Relaxed structures from a DFT study of one Y atom on free-standing monolayer h-BN with a Stone-Wales defect

They can include metastable forms and reference structures, such as a clean host or a free molecule. Learned potentials proposed many of the starting structures, and made any amorphous part.

A slab (B36N36Y, net moment 1 μB), relaxed in r2SCAN+rVV10:
73
Lattice="14.9964 0 0 -7.4982 12.9873 0 0 0 14" pbc="T T F"
N 6.762 10.305 5.906
B 5.51 11.03 5.929
B 7.944 11.189 5.874
N 4.256 10.374 6.005
B 7.21 12.636 5.961
B 6.812 8.903 6.106
N 5.688 12.454 6.114
N 5.558 8.223 6.217
B 4.298 8.952 6.202
B 3.065 11.159 6.233
N 8.095 8.256 6.262
N -5.762 10.528 6.321
N 3.159 12.603 6.345
B 11.972 0.287 6.362
B 8.129 6.824 6.447
B 9.304 9.054 6.364
N 1.805 10.474 6.402
B 9.397 0.345 6.519
N 6.877 6.115 6.547
B 5.608 6.824 6.506
N -4.436 8.331 6.55
N 3.062 8.291 6.474
B 1.814 9.036 6.524
B 0.561 11.208 6.533
N 12.01 1.73 6.625
N 9.437 1.784 6.624
B 9.421 4.663 6.649
N 9.387 6.112 6.563
B 10.612 6.867 6.614
B -3.21 9.087 6.635
N -3.255 10.549 6.643
N -0.711 10.515 6.625
B -4.541 11.284 6.594
N 0.603 12.648 6.57
B 6.839 0.384 6.71
B 8.172 2.513 6.709
B 10.722 2.476 6.65
N 10.687 3.931 6.699
N 8.164 3.955 6.696
B 6.905 4.685 6.722
N 0.565 8.347 6.721
N -1.949 8.358 6.731
B -0.695 9.072 6.693
B -1.976 11.243 6.675
N -1.959 12.685 6.749
N 6.895 1.82 6.789
B 11.923 4.672 6.8
N -3.128 6.138 6.758
N 4.368 6.161 6.768
B -1.911 6.907 6.823
B 3.108 6.889 6.762
N -4.566 12.749 6.84
B 4.274 0.429 6.901
B 13.262 2.456 6.889
B 5.655 2.553 6.939
N 5.653 3.997 6.917
B 0.594 6.921 6.925
N 0.25 0.564 6.954
N -1.808 3.942 6.963
B 4.412 4.75 7
N -0.656 6.201 6.989
N 1.867 6.225 7.027
B 1.754 0.659 7.068
N -0.385 1.888 7.138
N 4.389 1.865 7.077
B -0.619 4.762 7.125
B 3.209 2.66 7.299
N 3.176 4.09 7.278
B 1.912 4.817 7.265
N 1.964 2.009 7.433
B 0.728 2.732 7.381
N 0.654 4.138 7.385
Y 6.987 11.616 8.126

A slab (B36N36Y, net moment 1 μB), relaxed in r2SCAN+rVV10:
73
Lattice="14.9964 0 0 -7.4982 12.9873 0 0 0 14" pbc="T T F"
N 6.776 10.266 5.602
B 5.542 11.018 5.742
B 6.83 8.876 5.824
N 4.286 10.363 5.84
B 7.923 11.1 5.901
N 5.577 8.192 5.963
N 8.116 8.227 6.031
B 4.324 8.936 5.996
N 5.676 12.438 5.973
B 3.095 11.146 6.085
B 11.99 0.269 6.233
B 8.148 6.798 6.239
B 9.326 9.003 6.18
N -5.741 10.486 6.185
N 1.831 10.461 6.246
B 7.129 12.542 6.158
N 3.173 12.59 6.208
N 6.896 6.09 6.338
B 5.627 6.803 6.286
N 3.086 8.276 6.281
B 9.416 0.329 6.389
N 9.408 6.09 6.386
B 10.635 6.841 6.442
N -4.41 8.303 6.371
B 1.841 9.023 6.35
B 0.587 11.193 6.387
N 0.621 12.632 6.44
N 12.03 1.718 6.51
N 9.456 1.768 6.499
B 10.744 2.459 6.526
N 8.183 3.937 6.545
B 9.441 4.644 6.494
N 0.59 8.334 6.55
B -3.183 9.063 6.469
B -0.67 9.056 6.528
N -3.222 10.522 6.492
N -0.686 10.499 6.472
B -4.509 11.248 6.487
B -1.951 11.222 6.535
B 6.858 0.366 6.59
B 8.191 2.495 6.577
N 10.707 3.915 6.564
B 6.923 4.666 6.552
N -3.105 6.12 6.604
N 4.391 6.146 6.582
B 3.132 6.877 6.579
N -1.923 8.339 6.563
N -1.944 12.667 6.635
N 6.912 1.803 6.667
B 11.943 4.657 6.663
B -1.888 6.891 6.664
N -4.56 12.727 6.73
B 4.296 0.413 6.803
N 0.284 0.623 6.758
B 5.672 2.538 6.816
B 13.279 2.451 6.765
N -1.788 3.934 6.84
N 5.672 3.981 6.769
N -0.633 6.192 6.839
B 0.619 6.91 6.765
B 4.434 4.742 6.851
N 1.893 6.218 6.87
B 1.765 0.678 6.975
N 4.405 1.85 6.977
N -0.357 1.901 6.999
B -0.598 4.758 7.002
B 1.938 4.819 7.147
B 3.23 2.661 7.212
N 3.202 4.091 7.166
B 0.751 2.744 7.291
N 0.676 4.148 7.291
N 1.987 2.024 7.371
Y -6.435 11.591 8.398

A slab (B36N36Y, net moment 1 μB), relaxed in r2SCAN+rVV10:
73
Lattice="14.9964 0 0 -7.4982 12.9873 0 0 0 14" pbc="T T F"
Y 1.555 0.231 5.484
B 7.143 12.649 6.805
N 6.784 10.274 6.937
B 7.949 11.093 6.942
N 5.654 12.442 6.942
B 5.538 11.025 6.982
B 11.987 0.257 7.239
B 6.833 8.884 7.191
N 4.297 10.354 7.169
N -5.729 10.473 7.23
N 8.115 8.221 7.299
B 9.33 8.995 7.324
B 3.092 11.133 7.301
N 3.162 12.576 7.309
N 5.587 8.204 7.369
B 4.332 8.939 7.371
B 9.411 0.316 7.468
N 12.028 1.711 7.497
B 8.145 6.789 7.484
N -4.407 8.286 7.497
N 1.828 10.443 7.467
B -4.516 11.227 7.519
B 0.582 11.176 7.536
N 0.613 12.617 7.533
N 9.448 1.757 7.551
B 10.741 2.445 7.563
N 10.704 3.899 7.638
B 9.438 4.627 7.623
N 6.895 6.083 7.615
N 9.406 6.076 7.554
B 5.629 6.799 7.616
B 10.636 6.823 7.58
N 3.09 8.27 7.614
B -3.184 9.042 7.589
B 1.84 9.01 7.617
N -3.235 10.508 7.589
N -0.693 10.481 7.614
B -1.956 11.208 7.625
B 6.853 0.353 7.653
N 0.306 0.566 7.727
N 6.903 1.788 7.739
B 8.185 2.48 7.663
N 8.177 3.922 7.682
B 6.919 4.65 7.75
B 11.945 4.633 7.741
N -3.104 6.099 7.714
N -1.926 8.319 7.708
B -0.673 9.037 7.7
N -4.569 12.716 7.701
N -1.951 12.652 7.671
B 4.291 0.402 7.811
B 13.285 2.422 7.755
B -1.888 6.867 7.799
N 0.585 8.316 7.774
B 5.663 2.517 7.92
N -1.785 3.905 7.891
N 5.665 3.959 7.942
N 4.388 6.129 7.866
B 3.129 6.861 7.867
N 4.392 1.824 8.05
N -0.34 1.861 7.967
N -0.637 6.163 7.988
B 0.613 6.886 7.969
B 1.729 0.621 8.065
B -0.602 4.721 8.111
B 4.423 4.711 8.056
N 1.883 6.189 8.096
B 3.209 2.612 8.338
N 3.186 4.045 8.329
B 1.922 4.778 8.324
B 0.74 2.689 8.381
N 0.661 4.097 8.423
N 1.97 1.956 8.516

A slab (B36N36Y, net moment 1 μB), relaxed in r2SCAN+rVV10:
73
Lattice="14.9964 0 0 -7.4982 12.9873 0 0 0 14" pbc="T T F"
Y -5.597 12.512 5.44
N 6.751 10.246 6.81
B 5.525 10.998 6.948
B 7.921 11.086 6.951
B 6.814 8.868 7.07
N 4.273 10.347 7.094
N 5.664 12.429 7.105
N 8.107 8.221 7.237
B 7.117 12.546 7.222
N 5.565 8.186 7.258
B 4.313 8.925 7.282
B 9.322 9.001 7.326
N -5.737 10.485 7.283
B 3.082 11.132 7.309
B 11.978 0.26 7.374
N 3.161 12.579 7.385
B 8.137 6.794 7.456
N -4.418 8.294 7.539
N 1.82 10.448 7.487
B 9.404 0.32 7.554
N 12.02 1.71 7.63
N 9.443 1.76 7.649
N 6.886 6.084 7.587
N 9.398 6.082 7.573
B 5.616 6.795 7.563
B 10.626 6.832 7.62
N 3.076 8.266 7.573
B 1.831 9.011 7.619
B -4.517 11.227 7.585
B 0.575 11.181 7.597
N 0.608 12.622 7.613
B 6.846 0.357 7.742
B 8.179 2.486 7.741
B 10.732 2.45 7.667
N 8.171 3.927 7.731
N 10.697 3.905 7.718
B 9.43 4.635 7.67
B -3.192 9.049 7.669
N -3.234 10.507 7.697
N -0.698 10.487 7.691
B -1.963 11.209 7.72
N 0.288 0.614 7.833
N 6.899 1.793 7.823
B 11.933 4.644 7.824
B 6.913 4.658 7.771
N -3.115 6.108 7.783
N -1.933 8.325 7.784
N 0.579 8.322 7.811
B -0.681 9.043 7.764
N -4.582 12.73 7.804
N -1.959 12.658 7.769
B 4.285 0.412 7.906
B 13.273 2.439 7.877
N 4.379 6.133 7.858
B -1.897 6.876 7.869
B 3.121 6.864 7.86
B 5.661 2.527 7.991
N -1.796 3.918 7.99
N 5.661 3.968 7.984
B 0.607 6.895 8.014
B 1.738 0.653 8.119
N 4.39 1.836 8.133
N -0.357 1.886 8.084
B 4.42 4.723 8.087
N -0.645 6.174 8.056
N 1.88 6.2 8.131
B -0.61 4.737 8.19
B 3.212 2.631 8.4
N 3.185 4.062 8.383
B 1.921 4.795 8.376
B 0.735 2.715 8.454
N 0.659 4.119 8.492
N 1.967 1.979 8.56

A slab (B36N36Y, net moment 1 μB), relaxed in r2SCAN+rVV10:
73
Lattice="14.9964 0 0 -7.4982 12.9873 0 0 0 14" pbc="T T F"
B -6.889 12.114 5.764
N 1.103 0.323 5.987
B 7.988 10.856 6.767
B 2.085 0.675 6.92
N -5.676 10.428 7.276
N -4.367 12.697 7.337
N 6.787 10.365 7.422
B -4.427 11.221 7.351
B 5.524 11.129 7.549
B 9.338 9.008 7.625
N -3.19 10.498 7.619
N 5.563 12.538 7.603
B 4.364 0.388 7.717
N 1.891 1.877 7.74
B -3.172 9.048 7.744
B 11.874 0.332 7.763
N -4.412 8.31 7.777
N 8.091 8.282 7.779
B 6.819 8.967 7.764
N 4.301 10.416 7.769
B -1.925 11.204 7.756
B 3.075 11.177 7.834
N -1.903 12.644 7.819
N 3.094 12.62 7.815
B 6.851 0.372 7.918
B 9.354 0.361 7.895
N 4.365 1.824 7.926
N 9.366 1.803 7.946
N 11.881 1.789 7.901
B 10.632 2.513 7.942
B 0.608 2.606 7.903
N -3.155 6.151 7.937
B -1.913 6.882 7.943
B 10.594 6.864 7.896
N -1.925 8.328 7.871
B -0.671 9.04 7.906
B 4.323 8.998 7.944
N -0.679 10.48 7.86
N 1.823 10.466 7.925
B 0.579 11.194 7.899
N 0.595 12.634 7.909
N 6.861 1.811 7.998
B 5.616 2.536 8.04
B 8.119 2.526 8.007
B 13.137 2.533 7.97
B 3.128 2.569 7.987
N -1.894 3.993 7.967
N 0.618 4.036 8.003
N 10.613 3.965 7.976
B -0.652 4.724 8.005
B 9.364 4.685 8.003
B 11.854 4.701 7.958
N 9.353 6.133 7.961
N -0.662 6.168 8.021
B 8.102 6.847 7.955
N 0.577 8.319 8.006
N 5.583 8.281 8.003
B 1.83 9.029 7.998
N -0.596 1.89 8.052
N 8.112 3.969 8.055
B 1.86 4.729 8.109
B 6.863 4.69 8.113
N 6.855 6.134 8.094
N 1.845 6.163 8.143
B 5.599 6.848 8.114
B 0.588 6.879 8.058
B 3.094 6.866 8.149
N 3.078 8.299 8.065
N 3.111 3.994 8.177
N 5.611 3.975 8.156
B 4.362 4.702 8.194
N 4.349 6.141 8.197
Y -7.415 12.87 8.236

A slab (B36N36Y, net moment 1 μB), relaxed in r2SCAN+rVV10:
73
Lattice="14.9964 0 0 -7.4982 12.9873 0 0 0 14" pbc="T T F"
B 4.377 0.381 5.835
B 6.874 0.38 5.827
B 9.372 0.38 5.832
N -0.624 1.837 5.806
N 4.375 1.822 5.847
N 6.874 1.822 5.839
N 9.373 1.822 5.837
N 11.873 1.823 5.834
B 3.126 2.545 5.846
B 5.625 2.544 5.845
B 8.123 2.544 5.84
B 10.622 2.545 5.831
B 0.626 2.551 5.824
B 13.121 2.551 5.813
N -1.876 3.991 5.801
N 0.626 3.991 5.81
N 3.125 3.987 5.834
N 5.624 3.987 5.847
N 8.123 3.986 5.839
N 10.622 3.987 5.819
B -0.625 4.711 5.801
B 1.876 4.71 5.82
B 4.375 4.708 5.84
B 6.874 4.708 5.846
B 9.373 4.707 5.827
B 11.871 4.71 5.808
N -3.125 6.152 5.799
N -0.625 6.153 5.794
N 1.874 6.152 5.811
N 4.374 6.151 5.835
N 6.874 6.151 5.848
N 9.373 6.151 5.82
B -1.875 6.873 5.793
B 0.625 6.873 5.8
B 3.124 6.871 5.82
B 5.624 6.871 5.847
B 8.123 6.87 5.835
B 10.623 6.871 5.805
N -4.373 8.315 5.792
N -1.875 8.316 5.787
N 0.624 8.316 5.794
N 3.122 8.313 5.811
N 8.124 8.315 5.835
B -3.123 9.037 5.788
B -0.625 9.038 5.793
B 1.872 9.036 5.802
B 4.369 9.033 5.826
B 9.376 9.032 5.8
N -5.617 10.477 5.772
N -3.123 10.481 5.792
N -0.626 10.481 5.799
N 1.87 10.479 5.802
N 4.361 10.472 5.808
B -4.368 11.202 5.799
B -1.873 11.203 5.805
B 0.623 11.202 5.808
B 3.118 11.199 5.815
B 8.14 11.192 5.83
N -4.372 12.645 5.834
N -1.874 12.645 5.819
N 0.625 12.645 5.819
N 3.124 12.644 5.834
B 1.884 0.383 5.874
B 11.863 0.385 5.866
B 14.368 0.402 5.879
N 1.875 1.822 5.852
N 5.624 8.316 5.854
B 6.875 9.028 5.876
N 6.878 10.483 5.903
B 5.602 11.194 5.884
N -6.873 12.64 5.901
N 5.628 12.643 5.881
Y 6.749 11.983 8.228

A slab (B36N36Y, net moment 1 μB), relaxed in r2SCAN+rVV10:
73
Lattice="14.9964 0 0 -7.4982 12.9873 0 0 0 14" pbc="T T F"
N 6.81 10.36 5.53
N 5.588 8.24 5.649
N 8.109 8.265 5.601
B 6.837 8.934 5.566
B 8.013 11.136 5.631
B 8.116 6.824 5.728
B 4.35 8.982 5.735
B 9.338 9.038 5.685
N -5.685 10.5 5.73
N 6.865 6.101 5.788
N 9.368 6.116 5.821
B 3.107 6.846 5.846
B 5.603 6.808 5.754
B 10.602 6.871 5.817
N -4.408 8.321 5.781
N 3.098 8.288 5.792
N 4.351 10.426 5.829
N 1.857 6.148 5.924
N 4.353 6.109 5.855
N -3.144 6.159 5.878
N -0.642 6.172 5.938
B -1.897 6.888 5.887
B 0.609 6.881 5.908
N -1.908 8.335 5.879
N 0.603 8.324 5.885
B -0.652 9.047 5.925
B 1.858 9.03 5.874
B -3.166 9.057 5.878
B 5.606 11.094 5.851
N 8.129 3.952 6.019
B 4.363 4.678 6.025
B 6.871 4.667 5.953
B 9.379 4.673 5.964
B 11.865 4.72 5.999
N -3.185 10.502 6.007
N -0.653 10.488 6.014
N 1.867 10.474 5.956
B 0.613 11.194 6.039
B 3.129 11.177 5.975
B 9.416 0.352 6.147
B 8.137 2.513 6.125
N -1.885 4.029 6.114
N 5.618 3.957 6.064
N 10.636 3.957 6.067
B -0.629 4.739 6.101
B 1.868 4.718 6.107
B -4.456 11.227 6.07
B -1.915 11.204 6.087
N 0.642 12.633 6.128
N 3.2 12.621 6.112
B 11.992 0.328 6.241
B 6.87 0.361 6.178
N 6.877 1.801 6.18
N 9.406 1.794 6.172
B 5.616 2.52 6.197
B 10.66 2.511 6.202
N 3.114 3.984 6.177
N -1.902 12.641 6.2
B 4.332 0.369 6.331
N 4.357 1.815 6.343
N 0.623 4.028 6.252
N 5.768 12.495 6.28
B 7.368 12.511 6.327
N 11.94 1.79 6.372
B 3.111 2.559 6.404
N -4.445 12.645 6.431
B 13.146 2.639 6.488
N 1.874 1.884 6.719
B 0.61 2.645 6.689
B 1.878 0.432 6.872
N -0.665 2.096 7.023
N -6.848 12.869 7.444
Y 13.915 0.592 8.47

A slab (B36N36Y, net moment 1 μB), relaxed in r2SCAN+rVV10:
73
Lattice="14.9964 0 0 -7.4982 12.9873 0 0 0 14" pbc="T T F"
B 4.353 4.701 5.74
N 4.347 6.143 5.669
N 1.845 6.158 5.664
B 0.591 6.878 5.712
B 3.097 6.872 5.668
B 5.597 6.857 5.738
N 3.09 8.314 5.729
N 3.105 3.991 5.798
N 5.602 3.974 5.816
B 1.855 4.719 5.775
B 6.852 4.691 5.826
N 6.849 6.133 5.779
N -0.66 6.159 5.756
B -1.911 6.879 5.813
N 0.584 8.322 5.752
N 5.588 8.294 5.832
B 1.839 9.036 5.785
N 0.613 4.014 5.927
N 8.104 3.971 5.93
B -0.648 4.716 5.87
B 9.355 4.687 5.94
B 11.847 4.706 5.942
N -3.155 6.147 5.851
N 9.35 6.131 5.874
B 8.097 6.853 5.859
B 10.593 6.863 5.883
N -1.919 8.326 5.868
B -0.666 9.042 5.853
B 4.339 9.022 5.874
N -0.673 10.483 5.944
N 1.836 10.475 5.898
B 0.585 11.197 5.943
B 6.837 0.372 6.029
N 6.852 1.814 5.994
B 5.6 2.534 5.951
B 8.107 2.53 6.008
N -1.904 3.998 5.977
N 10.607 3.966 6.047
N -4.406 8.305 5.958
N 8.092 8.29 5.978
B -3.169 9.048 6
B 3.089 11.182 6.049
N 0.59 12.639 6.006
B 9.344 0.365 6.085
N 4.352 1.824 6.086
N 9.36 1.811 6.127
B 3.111 2.571 6.067
B 6.826 8.993 6.057
B 9.343 9.004 6.104
N 4.332 10.444 6.102
B -1.924 11.202 6.08
N -1.917 12.644 6.107
B 4.336 0.381 6.248
B 10.617 2.525 6.211
N -3.184 10.491 6.171
N 3.086 12.626 6.157
B 13.133 2.592 6.335
N 1.893 1.909 6.428
B 0.626 2.626 6.352
B 11.834 0.31 6.478
N 11.875 1.806 6.465
N -5.657 10.406 6.47
N 6.805 10.368 6.479
B 5.546 11.13 6.519
B -4.428 11.207 6.457
N -4.398 12.672 6.594
N -0.615 2.015 6.678
N 5.461 12.512 6.889
B 2.028 0.6 7.04
B 8.062 10.881 6.953
B -6.877 12.046 8.111
N 1.142 0.293 8.152
Y 13.902 0.805 8.336

A slab (B36N36Y, net moment 1 μB), relaxed in r2SCAN+rVV10:
73
Lattice="14.9964 0 0 -7.4982 12.9873 0 0 0 14" pbc="T T F"
N 3.112 3.994 5.816
N 5.611 3.975 5.846
B 4.362 4.703 5.809
N 4.349 6.142 5.818
Y -7.419 12.865 5.762
N -0.597 1.889 5.919
N 8.112 3.969 5.947
B 1.86 4.728 5.885
B 6.863 4.69 5.893
N 6.855 6.134 5.919
N 1.845 6.163 5.864
B 5.599 6.848 5.905
B 3.094 6.866 5.868
N 6.861 1.811 6.004
B 5.617 2.536 5.958
B 8.119 2.526 5.996
B 13.137 2.532 6.014
B 3.128 2.568 5.998
N -1.894 3.992 6.02
N 0.617 4.034 5.98
N 10.613 3.965 6.02
B -0.653 4.724 5.984
B 9.364 4.685 5.998
B 11.854 4.701 6.036
N 9.353 6.133 6.044
N -0.662 6.168 5.978
B 0.588 6.879 5.95
N 0.578 8.318 6.012
N 3.078 8.298 5.962
N 5.583 8.28 6.025
B 1.83 9.028 6.027
B 6.852 0.372 6.088
B 9.355 0.36 6.117
N 4.365 1.823 6.066
N 9.366 1.803 6.058
N 11.882 1.788 6.096
B 10.632 2.512 6.057
B 0.607 2.604 6.071
N -3.155 6.151 6.062
B 8.102 6.847 6.058
B -1.913 6.882 6.059
B 10.594 6.864 6.108
N -1.925 8.328 6.136
B -0.671 9.039 6.107
B 4.323 8.998 6.087
N 1.824 10.466 6.102
B 0.58 11.193 6.12
N 0.596 12.634 6.104
B 11.875 0.333 6.246
N 1.89 1.874 6.235
N -4.412 8.31 6.231
N 8.091 8.282 6.238
N -0.678 10.48 6.155
B 3.075 11.177 6.192
N -1.902 12.644 6.184
N 3.095 12.62 6.203
B 4.364 0.388 6.279
B -3.172 9.048 6.263
B 6.819 8.967 6.26
N 4.301 10.415 6.263
B -1.924 11.203 6.252
B 9.338 9.008 6.388
N -3.189 10.498 6.388
N 5.564 12.539 6.412
B 5.524 11.13 6.475
N 6.787 10.365 6.601
N -5.674 10.429 6.736
B -4.427 11.222 6.654
N -4.368 12.698 6.659
B 2.083 0.68 7.066
B 7.991 10.861 7.246
N 1.101 0.338 8.001
B -6.886 12.128 8.238

A slab (B36N36Y, net moment 1 μB), relaxed in r2SCAN+rVV10:
73
Lattice="14.9964 0 0 -7.4982 12.9873 0 0 0 14" pbc="T T F"
Y 6.984 11.972 5.771
B 1.881 0.366 8.131
B 11.86 0.364 8.124
B 14.373 0.383 8.116
N 11.869 1.804 8.146
N 8.12 8.297 8.146
B 6.869 9.009 8.125
N 6.866 10.464 8.098
B 8.142 11.175 8.116
N -6.881 12.624 8.116
N 5.621 12.621 8.098
B 4.372 0.361 8.167
B 6.87 0.361 8.173
B 9.367 0.362 8.165
N -0.628 1.819 8.191
N 1.871 1.804 8.163
N 4.371 1.803 8.162
N 6.87 1.804 8.161
N 9.369 1.804 8.153
B 0.623 2.532 8.184
B 3.122 2.526 8.167
B 5.621 2.525 8.16
B 8.119 2.525 8.154
B 10.618 2.526 8.153
B 13.118 2.532 8.174
N -1.878 3.972 8.189
N 0.623 3.972 8.197
N 3.122 3.968 8.18
N 5.621 3.968 8.161
N 8.12 3.968 8.153
N 10.619 3.968 8.165
B -0.627 4.692 8.198
B 1.873 4.691 8.192
B 4.371 4.689 8.173
B 6.87 4.689 8.154
B 9.37 4.689 8.16
B 11.868 4.691 8.179
N -3.127 6.133 8.188
N -0.627 6.134 8.206
N 1.872 6.133 8.201
N 4.371 6.132 8.181
N 6.871 6.132 8.153
N 9.37 6.132 8.165
B -1.877 6.854 8.2
B 0.623 6.854 8.208
B 3.122 6.853 8.196
B 5.621 6.851 8.165
B 8.12 6.852 8.153
B 10.621 6.852 8.179
N -4.374 8.294 8.189
N -1.876 8.297 8.206
N 0.623 8.297 8.214
N 3.121 8.296 8.21
N 5.62 8.296 8.166
B -3.125 9.017 8.198
B -0.627 9.019 8.208
B 1.871 9.018 8.213
B 4.368 9.013 8.202
B 9.376 9.014 8.174
N -5.614 10.454 8.191
N -3.123 10.461 8.197
N -0.627 10.462 8.201
N 1.87 10.462 8.209
N 4.365 10.458 8.229
B -4.37 11.18 8.184
B -1.875 11.183 8.192
B 0.621 11.184 8.196
B 3.115 11.183 8.202
B 5.604 11.173 8.171
N -4.377 12.625 8.163
N -1.877 12.626 8.18
N 0.621 12.627 8.181
N 3.12 12.626 8.166

A slab (B36N36Y, net moment 1 μB), relaxed in r2SCAN+rVV10:
73
Lattice="14.9964 0 0 -7.4982 12.9873 0 0 0 14" pbc="T T F"
Y 5.886 10.836 5.808
N 1.984 2 6.328
B 0.752 2.731 6.416
N 0.671 4.137 6.4
B 3.225 2.642 6.489
N 3.197 4.078 6.533
B 1.932 4.805 6.55
N 4.401 1.84 6.74
B -0.601 4.745 6.702
B 1.757 0.665 6.782
N -0.346 1.896 6.76
N 1.886 6.205 6.837
B 4.275 0.399 6.922
B 5.664 2.523 6.901
N -1.789 3.923 6.882
N 5.667 3.969 6.948
B 4.427 4.724 6.861
N -0.64 6.182 6.86
B 0.61 6.897 6.939
N 0.309 0.638 7.005
B 13.294 2.44 6.973
B -1.896 6.882 7.036
N -4.561 12.725 6.989
B 6.846 0.354 7.126
N 6.908 1.791 7.054
B 8.184 2.482 7.146
B 11.942 4.644 7.058
N -3.111 6.108 7.108
N 4.382 6.13 7.141
B 3.121 6.856 7.143
N -1.934 8.331 7.128
N -1.951 12.657 7.082
N 12.033 1.7 7.226
N 9.452 1.755 7.225
B 10.742 2.445 7.203
N 8.178 3.923 7.183
N 10.705 3.9 7.166
B 9.438 4.63 7.235
B 6.917 4.65 7.172
N 0.58 8.321 7.157
B -0.683 9.046 7.17
B -3.198 9.059 7.224
N -3.246 10.519 7.197
N -0.698 10.488 7.23
B -1.969 11.215 7.167
B -4.542 11.254 7.226
B 9.404 0.318 7.33
N 9.402 6.077 7.341
B 10.631 6.832 7.274
N -4.416 8.29 7.337
B 0.573 11.18 7.317
N 0.614 12.619 7.271
N 6.889 6.076 7.392
B 5.619 6.777 7.446
B 1.827 9.006 7.364
B 11.98 0.259 7.481
B 8.144 6.786 7.487
N 3.072 8.257 7.452
B 9.326 9.01 7.525
N 1.823 10.445 7.455
N -5.744 10.464 7.482
B 7.152 12.497 7.48
N 3.166 12.576 7.513
B 3.079 11.133 7.596
N 8.11 8.216 7.69
B 4.31 8.907 7.717
B 7.915 11.086 7.69
N 5.566 8.173 7.779
N 5.681 12.401 7.75
B 6.829 8.851 7.901
N 4.293 10.351 7.852
N 6.765 10.26 8.111
B 5.524 11.018 8.192

A slab (B36N36Y, net moment 1 μB), relaxed in r2SCAN+rVV10:
73
Lattice="14.9964 0 0 -7.4982 12.9873 0 0 0 14" pbc="T T F"
Y 6.965 11.924 5.128
N 6.774 10.273 7.106
B 6.827 8.861 7.307
B 5.519 11 7.28
N 5.57 8.187 7.44
N 4.269 10.351 7.372
N 8.107 8.225 7.523
B 4.31 8.922 7.493
B 7.925 11.09 7.537
N 5.683 12.421 7.506
B 3.078 11.137 7.605
B 8.14 6.793 7.724
B 9.321 9.013 7.696
N -5.747 10.476 7.743
N 3.166 12.583 7.72
B 11.973 0.268 7.752
N 6.887 6.083 7.811
B 5.618 6.792 7.758
N 3.072 8.265 7.765
N 1.816 10.454 7.758
B 7.129 12.503 7.823
B 9.403 0.323 7.898
N 9.398 6.084 7.877
B 10.626 6.836 7.947
N -4.421 8.297 7.887
B 1.826 9.014 7.85
B 0.57 11.186 7.903
N 12.024 1.706 8.024
N 9.447 1.761 8.002
B 10.734 2.453 8.033
N 8.174 3.93 8.029
B 9.432 4.637 7.985
B 6.914 4.658 8.029
N 4.381 6.137 8.05
B -3.202 9.063 8.003
B -0.686 9.051 8.047
N -3.25 10.524 8.04
N -0.702 10.493 7.995
B -4.542 11.257 8.024
N 0.61 12.625 7.952
B 6.844 0.359 8.098
B 8.18 2.489 8.071
N 10.699 3.907 8.064
N -3.115 6.112 8.112
B 3.12 6.864 8.054
N -1.938 8.335 8.089
N 0.577 8.327 8.053
B -1.971 11.219 8.067
N 6.904 1.796 8.162
N 5.663 3.974 8.243
B 11.936 4.649 8.167
B -1.9 6.886 8.177
N -1.955 12.661 8.151
B 4.275 0.404 8.315
B 13.282 2.441 8.281
B 5.662 2.531 8.303
N -1.795 3.925 8.345
B 4.424 4.731 8.321
N -0.643 6.184 8.341
N 1.882 6.208 8.348
B 0.607 6.901 8.258
N -4.566 12.723 8.277
N 0.279 0.607 8.354
B 1.755 0.654 8.502
N 4.398 1.845 8.469
N -0.36 1.89 8.522
B -0.605 4.749 8.5
N 3.193 4.081 8.638
B 1.929 4.808 8.624
B 3.223 2.649 8.699
B 0.749 2.735 8.794
N 0.671 4.138 8.778
N 1.982 2.007 8.872

A slab (B36N36Y, net moment 1 μB), relaxed in r2SCAN+rVV10:
73
Lattice="14.9964 0 0 -7.4982 12.9873 0 0 0 14" pbc="T T F"
Y 6.999 11.575 5.873
N 1.966 1.977 6.56
B 0.729 2.701 6.613
N 0.655 4.107 6.613
B 3.21 2.629 6.7
N 3.176 4.059 6.726
B 1.913 4.786 6.738
B 1.756 0.628 6.925
N 4.39 1.834 6.922
N -0.384 1.856 6.856
B -0.618 4.731 6.872
N 0.252 0.532 7.04
N -1.808 3.91 7.033
B 4.412 4.719 7.006
N -0.655 6.17 7.011
N 1.868 6.193 6.98
B 4.276 0.398 7.095
B 13.263 2.425 7.106
B 5.655 2.522 7.062
N 5.654 3.965 7.088
B 0.595 6.889 7.079
N 6.896 1.789 7.21
B 11.924 4.64 7.195
N -3.128 6.107 7.238
N 4.369 6.129 7.241
B -1.91 6.876 7.175
B 3.108 6.857 7.246
N -4.564 12.718 7.155
N -1.958 12.654 7.247
B 6.84 0.352 7.286
B 10.723 2.445 7.345
B 8.172 2.482 7.289
N 8.164 3.924 7.305
N 10.687 3.899 7.296
B 9.422 4.632 7.349
B 6.905 4.654 7.282
N -1.948 8.326 7.267
N 0.565 8.315 7.283
B -0.695 9.04 7.308
B -1.975 11.211 7.321
N 12.011 1.698 7.369
N 9.438 1.753 7.372
N 9.388 6.08 7.435
B 10.613 6.836 7.382
N -4.435 8.3 7.446
B -3.209 9.056 7.361
N -3.255 10.518 7.351
N -0.71 10.483 7.373
B -4.54 11.253 7.4
N 0.605 12.616 7.427
B 9.398 0.314 7.477
N 6.877 6.083 7.458
B 5.608 6.792 7.502
N 3.062 8.26 7.533
B 1.815 9.005 7.48
B 0.562 11.176 7.466
B 11.973 0.256 7.632
B 8.129 6.793 7.554
B 9.305 9.023 7.632
N 1.806 10.442 7.599
N 8.096 8.225 7.738
N -5.762 10.497 7.673
N 3.16 12.571 7.651
N 5.559 8.192 7.788
B 4.299 8.921 7.803
B 3.066 11.128 7.766
B 6.813 8.872 7.897
N 5.69 12.422 7.881
N 4.258 10.344 7.996
B 7.211 12.605 8.034
N 6.763 10.274 8.097
B 5.511 10.999 8.069
B 7.944 11.16 8.127
